formula & case & theory & remark & result \\
\hline
dissociation of adsorbed HI into adsorbed H and I on Mo(110) with 6.2 preadsorbed Br atoms per nm² & in-plane cell area 1.12 nm² & RPBE//rev-vdW-DF2 & any barrier to entering the layer is left out; the saddle is mainly another motion than the bond's breaking & E$_{a}$,app (from the gas-phase reactant) 0.28 eV \\
the reaction Co(CO)3(NO)* → Co(CO)2(NO)* + CO* on Si-terminated CoSi2(111) precovered with 3.6 CO per nm² & 1.12 nm² cell & rev-vdW-DF2 & this method missed its lab check on clean surfaces' barriers; any barrier to entering the layer is left out & E$_{a}$,app (from the gas-phase reactant) -0.07 eV \\
reaction Ru(cymene)(chd)* → Ru(cyclo[C(C(CH3)2)CHCHC(CH3)CHCH])(chd)* + H* on Ru(0001) precovered with 7.5 O per nm² & 1.59 nm² cell, chd: 1,3-cyclohexadiene, cymene: p-cymene & r2SCAN+rVV10//rev-vdW-DF2 & the same calculation in rev-vdW-DF2 missed its lab check on clean surfaces' barriers; any barrier to entering the layer is left out & E$_{a}$,app (from the gas-phase reactant) -0.76 eV \\
reaction Ir(acac)(CO)$_{2}$* → Ir(CO)$_{2}$* + acac* on Ir(211) precovered with 7.7 NH per nm² & 1.82 nm² cell, acac: acetylacetonate & optB88-vdW//rev-vdW-DF2 & the same calculation in rev-vdW-DF2 missed its lab check on clean surfaces' barriers & E$_{a}$,app (from the gas-phase reactant) -1.70 eV; ΔE$_{a}$,app (covered − clean), with gas-phase reference states 2.51 eV \\
the reaction Ru(tmm)(CO)3* → Ru(CO)3* + tmm* on Al-terminated RuAl(100) precovered with 6.2 CH3 per nm² & 1.61 nm² cell, tmm: trimethylenemethane & RPBE//rev-vdW-DF2 & a lower path may have been missed; DFT didn't follow the whole path; the saddle is mainly another motion than the bond's breaking & E$_{a}$,app (from the gas-phase reactant) 3.85 eV \\
reaction Rh(acac)(cod)* → Rh(acac)* + cod* on Rh(111) precovered with 5.1 H per nm² & 1.57 nm² cell, acac: acetylacetonate, cod: 1,5-cyclooctadiene & r2SCAN+rVV10//rev-vdW-DF2 & the same calculation in rev-vdW-DF2 missed its lab check on clean surfaces' barriers; any barrier to entering the layer is left out; only an estimate, as no saddle converged; the slab's lower magnetic state isn't used & E$_{a}$,app (from the gas-phase reactant) -1.08 eV \\
Co(CH$_{2}$CHCH$_{2}$)(CO)$_{3}$* → Co(CH$_{2}$CHCH$_{2}$)(CO)$_{2}$* + CO* step on a mixed Co/Si-terminated CoSi(100) slab carrying 5.1 co-adsorbed I per nm² & in-plane cell area 1.56 nm² & RPBE//rev-vdW-DF2 & - & E$_{a}$,app (from the gas-phase reactant) 3.78 eV \\
SiH$_{2}$Cl$_{2}$* → SiHCl$_{2}$* + H* on I-precovered, Si-terminated Mo$_{3}$Si(110) (5.9 I/nm²) & in-plane cell area 1.35 nm² & RPBE//rev-vdW-DF2 & any barrier to entering the layer is left out & E$_{a}$,app (from the gas-phase reactant) 2.16 eV \\
SiH$_{2}$Cl$_{2}$* → SiH$_{2}$Cl* + Cl* over Si-terminated TaSi$_{2}$(10$\bar{1}$2) in the presence of 7.9 CH$_{3}$O per nm² & in-plane cell area 1.53 nm² & optB88-vdW//rev-vdW-DF2 & the same calculation in rev-vdW-DF2 missed its lab check on clean surfaces' barriers; the layer has a lower arrangement that the search missed; the saddle has no imaginary mode on a rigid slab; the surface itself rearranges; counts from the reactant's rearranged layer; the top may be too high, as its layer is in a higher form than the reactant's; the search may have missed a lower arrangement of the layer; may include a further rebuilding of the surface; a lower path, on which other bonds change too, may exist; the barrier may be too low, as DFT didn't follow the whole path & E$_{a}$,app (from the gas-phase reactant) 0.51 eV \\
dissociation of adsorbed SiH$_{2}$I$_{2}$ into SiH$_{2}$I* and I* on the Ru/Si-terminated (110) surface of CsCl-type RuSi at a Cl precoverage of 7.2 nm⁻² & in-plane cell area 0.97 nm² & rev-vdW-DF2 & this method missed its lab check on clean surfaces' barriers; the surface itself rearranges; any barrier to entering the layer is left out; only an estimate, as no saddle converged & E$_{a}$,app (from the gas-phase reactant) -0.45 eV \\
reaction RhCl(CO)2* → Rh(CO)2* + Cl* on Si-terminated MnP-type RhSi(011) (axes b < a < c) precovered with 7.6 CH3 per nm² & in-plane cell area 1.58 nm² & r2SCAN+rVV10//rev-vdW-DF2 & the same calculation in rev-vdW-DF2 missed its lab check on clean surfaces' barriers; the barrier may be too high, as the path starts above the reactants' lowest state; the layer rearranges into a higher form than its reference, and a lower one may exist; the search may have missed a lower arrangement of the layer & E$_{a}$,app (from the gas-phase reactant) -1.57 eV; ΔE$_{a}$,app (covered − clean), with gas-phase reference states 2.04 eV \\